Th2Cu3Ag (11-21) [No. 191] was studied in r2SCAN, where its γ_surf equals 1.31 J/m².
The (100) surface of MgZnBeTe3 [P1] was studied in r2SCAN, where its γ_surf equals 0.40 J/m².
ordered LaIn0.5Al0.5O3 (112) [No. 14] was studied in r2SCAN (remark: perhaps lowered by a distortion), where its γ_surf equals 1.20 J/m².
Al2Te3 (100) [No. 9] was studied in r2SCAN (remark: may be polar), where its γ_surf equals 0.40 J/m².
Within r²SCAN+rVV10, FrLuO2 (10-14) [No. 166] is found to have a γ_surf of 0.39 J/m².
Within r²SCAN+rVV10, Mg2RhCuSb2 (103) [No. 122] is found to have a γ_surf of 1.22 J/m².
The (10-10) surface of Ba7Ga3 [P63mc] was studied in r²SCAN+rVV10, where its γ_surf equals 0.45 J/m².
Cu3TaSe2S2 (010) [No. 35] was studied in r2SCAN, where its γ_surf equals 0.61 J/m².
The (0001) surface of KB4CN3 [P-6m2] was studied in r2SCAN, where its γ_surf equals 0.28 J/m².
Within r2SCAN, Y2MgCu2 (310) [No. 127] is found to have a γ_surf of 1.19 J/m².
Within r2SCAN, Sr2VSbO6 (310) [No. 33] is found to have a γ_surf of 0.46 J/m².
Pb3Te4 (11-26) [No. 166] was studied in r²SCAN+rVV10, where its γ_surf equals 0.29 J/m².